C1 Mg1 Sc1 Y2 (space group No. 123), Hf on the Sc site, 1 out of 6 / optB88-vdW (remark: doubtful: it includes the strain energy of another functional's geometry) / substitution energy: 0.0 eV
Fe13Ge3 (space group Pm-3m), Au substituting for Ge, 1 in 6 / v2-sregTM / density of states within about 0.4 eV of the Fermi energy: 0.810 states/eV per atom / spin polarization near EF: -36.51 % / total magnetic moment per cell: 62.07 μB / maximum site-projected spin moment: 2.614 μB